{"formula": "AlScBa2O5", "sg": "Imma, no. 74", "xc": "GGA-PBEsol", "remark": "doubtful", "hole effective mass (harmonic mean over directions) [m_0]": 0.878}
{"formula": "CdLaHg4", "sg": "P4/mmm, no. 123", "xc": "PET-OMAD-S (machine-learned potential)", "G_VRH [GPa]": 6.19, "Young's modulus E in the Hill approximation [GPa]": 17.84, "single-crystal elastic constant C11 [GPa]": 50.75, "single-crystal elastic constant C12 [GPa]": 47.28, "single-crystal elastic constant C13 [GPa]": 50.61, "single-crystal elastic constant C33 [GPa]": 83.99}
{"formula": "Sb3Se2", "sg": "R-3m", "xc": "HSE06", "calculated VBM–CBM gap [eV]": 0.0}
{"formula": "Mg3TeS2", "sg": "Cmc21, no. 36", "xc": "r²SCAN", "orientation-averaged phonon thermal conductivity at 300 K [W/(m·K)]": 8.789, "κl,avg (300 K, no isotope scattering) [W/(m·K)]": 9.113}
{"formula": "Bi3AsS2Se4", "sg": "Cm, no. 8", "xc": "r²SCAN+SOC", "calculated VBM–CBM gap [eV]": 0.3}
{"formula": "cubic TaKO3", "case": "+2.4% [001] uniaxial strain", "xc": "PBEsol0", "calculated VBM–CBM gap [eV]": 4.1, "observed": "unstrained TaKO3 (perovskite, Pm-3m): band gap 3.6 eV"}
{"formula": "Pb3Sn2SeTe4", "sg": "I4mm", "case": "at 6 GPa", "xc": "PET-OMat-S (machine-learned potential)", "lowest optical-branch frequency at the BZ center (negative for an imaginary mode) [cm^-1]": 14.57}
{"formula": "GaInTe3", "sg": "Cmc21, no. 36", "case": "+4.5% strain along [100], no Poisson relaxation", "xc": "r²SCAN+D3(BJ)", "energy difference ΔE with respect to the unstrained lattice [meV per atom]": 13.01, "σ_uniaxial (tensile > 0) [GPa]": 2.692}
{"formula": "L21 AlCu2Sc", "xc": "GGA-PBEsol", "E_form [eV atom⁻¹]": -0.4}
{"formula": "InAlSe2", "sg": "Cc", "xc": "r²SCAN", "atomic volume [Å³/atom]": 27}
{"formula": "Re2S2TeSe", "sg": "Imm2", "xc": "GGA-PBEsol", "D(E) averaged from about 0.4 eV below to about 0.4 eV above EF [states/eV per atom]": 0.199, "G_VRH [GPa]": 48.91, "Young's modulus E in the Hill approximation [GPa]": 123.8, "highest Γ-point phonon frequency of the simulation cell [cm^-1]": 457.5, "mixing enthalpy with respect to F-43m ReSTe and F-43m ReSSe [meV per atom]": 11.68, "polycrystalline Poisson's ratio ν (Hill average)": 0.265}
{"formula": "CaHe2TiF6", "sg": "Fm-3m, no. 225", "xc": "GGA-PBEsol", "atomic volume [Å³/atom]": 14}
{"formula": "Ga2BP3", "sg": "Imm2, no. 44", "xc": "GGA-PBEsol", "hole effective mass (harmonic mean over directions) [m_0]": 0.241, "G_VRH [GPa]": 71.44, "Young's modulus E in the Hill approximation [GPa]": 174.5, "polycrystalline Poisson's ratio ν (Hill average)": 0.222, "empirically estimated Vickers hardness [GPa]": 10.79}
{"formula": "Zn2CdSe3", "sg": "P3m1, no. 156", "case": "pressure: 1.5 GPa", "xc": "HSE06", "lattice parameter a [Å]": 4.090, "lattice constant c [Å]": 10.11, "density ρ [g cm⁻³]": 5.443, "mean nearest-neighbour (NN) spacing [Å]": 2.476}
{"formula": "CdZnMg2Te4", "sg": "Pm, no. 6", "xc": "OFR2", "calculated smallest valence-to-conduction band gap at the same k-point [eV]": 1.786}
{"formula": "Ti2Si3C5", "sg": "I-4m2", "xc": "GGA-PBEsol", "calculated VBM–CBM gap [eV]": 0.2}